Compound, Symmetry, System, Method, Remark, Work function [eV]
Sn4BiTe5, I4/m, "(110) surface, 7.0 Å film", DFT (PBEsol), doubtful, 3.75
(001) YbNi4As2 surface, P4_2/mnm, 9.2 Å slab, r²SCAN+rVV10, -, 4.25
(110) Ba5AgZn4 surface, P4/mmm, 11.3 Å slab, HSEsol, -, 2.48
(110) Zr4Ta2C5 surface, C2/m, 9.3 Å slab, BLYP, -, 2.53
TaW5, C2/m, "(100) surface, 9.5 Å film", r2SCAN meta-GGA, -, 4.15
(110) RhGa4 surface, P-42_1c, 10.5 Å slab, HSE06 hybrid DFT, -, 4.46
Y2InN, Cmcm, "(001) surface, 7.2 Å film", DFT (PBEsol), -, 3.10
(010) Pd6Cu5Ge surface, Cmmm, 12.6 Å slab, HSE06 hybrid DFT, -, 4.62
Ti2Pd, -, "(101) film, film thickness ~12 Å", HSE06 hybrid DFT, -, 3.19
Y3Rh2Sn, -, "(101) film, ~10 Å thick, indexed on the ordered crystal's axes, outermost Rh replaced by Pt", BLYP, -, 2.78
Zr2PdAl, -, "(110) film, ~11 Å thick, outermost Al replaced by Si", DFT (PBEsol), -, 3.70
(11-20) Ti4C2SSe surface, P-6m2, 4.8 Å slab, r2SCAN meta-GGA, -, 3.97
(100) Sc2ZnAl2 surface, P4/mbm, 6.5 Å slab, r2SCAN meta-GGA, -, 3.47
Ca2Au2Zn, -, "(100) film, thickness: approx. 11 Å, indexing: ordered cell", DFT (PBEsol), -, 2.90
YAgSn, -, "(10-10) film, about 8 Å thick, with Au for the outermost Ag", HSE06 hybrid DFT, -, 4.68
Ti3Co2Cu, -, "(110) film, about 8 Å thick, with Ru for the outermost Co", r2SCAN meta-GGA, -, 4.30
Zr6N2O, Pnnm, "(001) surface, 14.6 Å film", HISS, -, 2.88
(0001) ordered W0.6Mo0.4 surface, R-3m, 13.6 Å slab, DFT-LDA, -, 4.47
(11-20) ZrNbCGe surface, P-3m1, 6.5 Å slab, HSE06 hybrid DFT, -, 3.63
SrRuSi2, -, "(010) film, thickness: approx. 8 Å, indexing: ordered cell", DFT (PBEsol), -, 3.57
(10-11) hexagonal Ti3Sn surface, -, 10.3 Å slab, BLYP, -, 3.20
(100) LaNbPO surface, P4/nmm, 6.0 Å slab, DFT (PBEsol), -, 3.31
(010) SnPtO4 surface, Cmmm, 9.9 Å slab, optB88-vdW, doubtful, 6.27
(100) SrIr2SnSb surface, P4/nmm, 8.8 Å slab, vdW-DF-cx, -, 3.49
Ag4Cu, Cmcm, "(100) surface, 5.9 Å film", r2SCAN meta-GGA, -, 4.26
(11-20) TaMo6 surface, R-3, 5.9 Å slab, HSE06 hybrid DFT, -, 4.23
VCu2, P6/mmm, "(10-11) surface, 10.0 Å film", HSE06 hybrid DFT, -, 4.49
(11-20) PdNiCuIn2 surface, P3m1, 8.6 Å slab, TM, -, 4.44
Nb4W3Mo4, C2/m, "(110) surface, 13.3 Å film", HSE06 hybrid DFT, -, 4.29
(101) Ca4La2As3O2 surface, I4/mmm, 13.3 Å slab, r2SCAN meta-GGA, -, 2.28
(100) disilicon carbide surface, I-4m2, 4.9 Å slab, r²SCAN+rVV10, -, 5.23
(11-20) SrNiAl2 surface, R3m, 8.4 Å slab, HSE06 hybrid DFT, -, 3.47